{"formula": "Nb6FeRh", "sg": "Pm-3, no. 200", "case": "neutral V_Fe, 32-atom cell", "xc": "r2SCAN+rVV10", "electronic DOS in a window of about ±0.4 eV centered on the Fermi energy [states/eV per atom]": 0.860}
{"formula": "BaIrPdIn2", "sg": "P4/nmm, no. 129", "xc": "DFT (r2SCAN)", "lattice parameter a [Å]": 4.753, "unit cell dimension c [Å]": 10.68, "D_calc [g cm⁻³]": 9.158, "⟨dNN⟩ [Å]": 2.867, "minimum distance between any two atoms [Å]": 2.684}
{"formula": "Mn5Si3-type Nb5Si3", "case": "W_Si, 5.56% W", "xc": "HISS", "electronic DOS in a window of about ±0.4 eV centered on the Fermi energy [states/eV per atom]": 0.386}
{"formula": "TiCr2Mn", "sg": "F-43m, no. 216", "xc": "r2SCAN-L", "electronic DOS in a window of about ±0.4 eV centered on the Fermi energy [states/eV per atom]": 0.772}
{"formula": "NaRhS2", "sg": "P-3m1, no. 164", "xc": "DFT-LDA", "direction-averaged hole mass mh (harmonic mean) [mₑ]": 1.288}
{"formula": "Cr2As", "sg": "P4/nmm, no. 129", "case": "(100)-oriented surface, 5.2 Å film", "xc": "PET-OMat-S (machine-learned potential)", "specific surface energy [J/m^2]": 1.54}
{"formula": "SrNi2Sb2", "sg": "P4/nmm, no. 129", "xc": "hybrid DFT (HSE06)", "electronic DOS in a window of about ±0.4 eV centered on the Fermi energy [states/eV per atom]": 0.441}
{"formula": "CaMg2Cu2", "sg": "I4/mmm, no. 139", "case": "(100)-oriented surface, 8.3 Å film", "xc": "OFR2", "WF [eV]": 3.56}
{"formula": "TiTaWRu", "sg": "P4mm, no. 99", "case": "(110)-oriented surface, 17.7 Å film", "xc": "hybrid DFT (HSE06)", "WF [eV]": 4.59}
{"formula": "MnFe2PdNi2", "case": "slab cut parallel to the (110) plane, about 7 Å thick (on the ordered crystal's own axes), with Pt for the outermost Mn", "xc": "HSEsol", "computed band-gap energy [eV]": 0.00}
{"formula": "Pd3Ag13", "sg": "Amm2, no. 38", "case": "Zn_Pd (next to 11 Ag and 1 Pd), 1 in 6", "xc": "hybrid DFT (HSE06)", "remark": "doubtful: it includes the strain energy of another functional's geometry", "substitution energy [eV]": 0.36}
{"formula": "MgV5Ru6", "case": "(001) film, about 13 Å thick ({110} on the underlying cubic axes), with Os for the outermost Ru", "xc": "hybrid DFT (HSE06)", "computed band-gap energy [eV]": 0.00}
{"formula": "Ba8Au2P", "sg": "C2/m, no. 12", "xc": "MS-PBEl", "remark": "doubtful: it includes the strain energy of another functional's geometry", "E_form [eV/atom]": -0.49}
{"formula": "Ti5Rh4Pt", "sg": "P4/mmm", "case": "(110) surface, 8.2 Å film", "xc": "PET-MAD-S 1.6 (machine-learned potential)", "specific surface energy [J/m^2]": 2.04}
{"formula": "In3Al3P4Sb2", "sg": "P1, no. 1", "case": "neutral Sb_i, 48-atom cell", "xc": "AM05", "computed electronic gap between occupied and empty levels [eV]": 0.000}
{"formula": "In6N2P3Sb", "sg": "Pm, no. 6", "case": "Se_P (site 3 of 3), 1 in 6", "xc": "hybrid DFT (HSE06)", "electronic DOS in a window of about ±0.4 eV centered on the Fermi energy [states/eV per atom]": 0.112}
{"formula": "Se2O", "sg": "C2, no. 5", "xc": "r2SCAN+rVV10", "remark": "doubtful", "refractive index at 589 nm": 4.128}
{"formula": "Ba2CaIn2Sb4", "sg": "C2/m, no. 12", "case": "(010)-oriented surface, 5.1 Å film", "xc": "DFT (PBEsol)", "specific surface energy [J/m^2]": 0.60}
{"formula": "Hf5TiC3N3", "sg": "P3m1, no. 156", "case": "O_N (site 2 of 3), 1 in 9", "xc": "MACE-MPA-0 (machine-learned potential)", "substitution energy [eV]": -1.55}
{"formula": "Cs2HfCl5I", "sg": "I4mm, no. 107", "xc": "PET-OMat-S+D3(BJ) (machine-learned potential)", "bulk modulus B0 [GPa]": 12}
{"formula": "YbAu2", "sg": "I4/mmm, no. 139", "case": "Ta_Yb, 1 in 9", "xc": "DFT (PBEsol)", "substitution energy [eV]": 1.97}
{"formula": "antiperovskite MgCo3C", "case": "Pb_Mg, 1 in 8", "xc": "DFT (PBEsol)", "spin polarization P close to the Fermi level [%]": -20.07, "largest local magnetic moment (spin contribution) [μB]": 0.316}
{"formula": "Ta4Pt", "sg": "I4/m", "case": "(100) surface, 10.6 Å film", "xc": "DFT (r2SCAN)", "WF [eV]": 3.84}
{"formula": "Cr5Pt3", "sg": "Cmmm, no. 65", "case": "Al_Pt (next to 8 Cr and 4 Pt), 1 in 12", "xc": "PET-OMat-S (machine-learned potential)", "substitution energy [eV]": 0.00}